[DFT (PBEsol)] Sr2FeTaO6(010) surface [P2_1/c, #14], 5.6 Å film (remark: not the ground state): magnetic moment = 0.50 μB/atom
[HSE06 hybrid DFT] ScTe [P63/mmc], N substituting for Te (site 2 of 2), 1 in 16: density of states within about 0.4 eV of the Fermi level = 0.433 states/eV per atom
[PET-OMat-S (machine-learned potential)] Al3Ga5P4As4 [P-1, #2]: formation energy = -0.08 eV/atom
[DFT (PBEsol)] USn3 [P4/mmm, #123], V_{Sn}× (site 1 of 2), 32-atom cell, U-rich: formation energy = 1.20 eV
[HSEsol] MgYAuAg, slab model of the (110) surface, about 7 Å thick, with Hg for the outermost Ag: density of states within about 0.2 eV of the Fermi level = 0.579 states/eV per atom
[DFT-LDA] InGaBP3 [Cm, #8], V_{In}×, 36-atom cell, from the pure elements (remark: doubtful: it includes the strain energy of another functional's geometry): formation energy = 3.12 eV
[r2SCAN+SOC] Ti4Zr2C5 [R-3m, #166]: density of states within about 0.4 eV of the Fermi level = 0.468 states/eV per atom
[r2SCAN meta-GGA] CoFCl [P21/m] (remark: doubtful): electron effective mass = 9.22 m_e
[DFT (PBEsol)] Ti2Pd3(010) surface [Cmcm, #63], 7.0 Å film: surface energy = 1.76 J/m2
[DFT (PBEsol)] InAl2P3 [Cc, #9], S_{P} (site 3 of 3), 1 in 24: substitution energy = 0.12 eV
[DFT (PBEsol)] Mg2AgInSe4 [I-42m, #121]: formation energy = -0.79 eV/atom
[PET-OMat-S (machine-learned potential)] SrSnZnSb2 [Cmc21]: formation energy = -0.40 eV/atom
[TASK] SrAuIn(100) surface [Pnma, #62], 15.3 Å film: density of states within about 0.2 eV of the Fermi level = 0.450 states/eV per atom
[r2SCAN meta-GGA] Sc2Pt7RhIn6 [Pm, #6] (remark: doubtful: the cells may differ in a second way, such as a distortion that only some of them made, so their differences needn't come from the stated change): density of states within about 0.4 eV of the Fermi level = 0.385 states/eV per atom
[MACE-MPA-0 (machine-learned potential)] Nb3WRh4Ni8 [I4/mmm, #139]: volume = 13.2 Å³/atom
[r2SCAN meta-GGA] Zr6AgIn [Pm-3], Ga substituting for In, 1 in 4: density of states within about 0.4 eV of the Fermi level = 0.925 states/eV per atom